Computed values

formula, symmetry, theory, net magnetization [μB/atom]
VCu2Ni, I-4m2, TM, 0.31